We ran r²SCAN+rVV10 on a C atom (in C2H6Si; bonded to 3 H and Si; one of 2 alike) of the adsorbed product of the step O-H* + O-SiMe2(NMe2)* → (O)2SiMe2* + HNMe2 (earlier: SiMe2(NMe2)2 binds at O-H and loses NMe2 as HNMe2) on hydroxylated α-Al$_{2}$O$_{3}$(0001) (15.3 bridging OH/nm²) (coverage 0.73 per nm²) (remark: the product may have lower forms) and found that its bond length C-H is 1.09 Å, its bond length C-Si is 1.88 Å and its height above the adsorbate-free surface's top heavy atom is 2.5 Å.

When a C atom (bonded to 2 H, C and P) of intact adsorbed BuPO3H2 on (-111)-oriented monoclinic HfO$_{2}$ after surface hydroxylation (2.3 × 10¹⁴ terminal and 2.3 × 10¹⁴ bridging OH groups/cm²) (coverage 0.76 per nm²) is calculated with r²SCAN+rVV10 (remark: at best metastable, as a reacted form is lower), the bond length C-H is 1.09 Å, the bond length C-C is 1.54 Å, the bond length C-P is 1.79 Å and the height above the adsorbate-free surface's top heavy atom is 3.0 Å.

We ran r²SCAN+rVV10 on a C atom (in C4H10Al; bonded to 2 H, C and Al; one of 2 alike) of reacted AlEt3 (split into C4H10Al (on O) and C2H5 (on Si)) on amorphous SiO$_{2}$ surface at a coverage of 4.1 OH per nm² (coverage 0.69 per nm²) (remark: one small patch, and a learned potential made the glass; the surface is metastable, as it has a lower form; other products may be lower) and found that its bond length C-H is 1.10 Å, its bond length C-C is 1.54 Å, its bond length C-Al is 1.95 Å and its height above the adsorbate-free surface's top heavy atom is 1.8 Å.

When a C atom (in C6H16NSi; bonded to 3 H and C; one of 4 alike) of reacted SiH3(NiPr2) (split into C6H16NSi (on Si) and H (on Si)) on bare Si(100), with buckled dimers (p(2×2)) (coverage 0.85 per nm²) is calculated with r²SCAN+rVV10 (remark: other products may be lower), the bond length C-H is 1.09 Å, the bond length C-C is 1.53 Å and the height above the adsorbate-free surface's top heavy atom is 3.3 Å.

When a C atom (in C2H5S; bonded to 3 H and C) of the adsorbed product of the step OH* + EtSH → SEt* + H2O on hydroxyl-terminated wurtzite ZnO(0001) with bridging OH at a surface density of 5.6 nm⁻² (coverage 0.92 per nm²) is calculated with r²SCAN+rVV10 (remark: the slab has an unscreened polarization field; the product may have lower forms), the bond length C-H is 1.09 Å, the bond length C-C is 1.52 Å and the height above the adsorbate-free surface's top heavy atom is 2.3 Å.

When a C atom (in C13H17HfO; bonded to H, 2 C and Hf; one of 6 alike) of reacted Hf(MeCp)2Me(OMe) (split into C13H17HfO (on Ru) and CH3 (on Ru)) on bare Ru(0001) (coverage 0.63 per nm²) is calculated with r²SCAN+rVV10 (remark: other products may be lower), the bond length C-H is 1.08 Å, the shortest bond length C-C is 1.40 Å, the longest bond length C-C is 1.43 Å, the bond length C-Hf is 2.51 Å and the height above the adsorbate-free surface's top heavy atom is 4.2 Å.

We ran r²SCAN+rVV10 on a C atom (in C4H8O; bonded to H, O and C, and to N of the surface) of reacted butanal (inserted into a surface Si-N bond) on amorphous Si$_{3}$N$_{4}$ (NH$_{2}$: 4.3 nm⁻², NH: 4.3 nm⁻²) (coverage 0.86 per nm²) (remark: one small patch, and a learned potential made the glass; the surface is metastable, as it has a lower form; other products may be lower) and found that its bond length C-H is 1.10 Å, its bond length C-O is 1.44 Å, its bond length C-C is 1.52 Å, its bond length C-N (to the surface) is 1.43 Å and its height above the adsorbate-free surface's top heavy atom is 0.3 Å.

We ran r²SCAN+rVV10 on a C atom (bonded to H and 2 C, and to Ru of the surface; one of 2 alike) of intact adsorbed CoCp2 on clean RuAl(110) surface (coverage 1.00 per nm²) (remark: partly dissociated, with a bond stretched by over 18%; at best metastable, as a reacted form is lower) and found that its bond length C-H is 1.09 Å, its shortest bond length C-C is 1.46 Å, its longest bond length C-C is 1.47 Å, its bond length C-Ru (to the surface) is 2.16 Å and its height above the adsorbate-free surface's top heavy atom is 2.3 Å.